Formula, Case, Theory, Result
indium monoantimonide, Cl_i, DD-RSH-CAM, "distance from the Cl atom to its nearest neighbour, In (charge +1) 2.50 Å"
bixbyite diindium trioxide, Cl_O, DD-RSH-CAM, "distance from the Cl atom to its nearest neighbour, In (charge +1) 2.40 Å; displacement of the Cl atom from the lattice site (charge +1) 0.31 Å"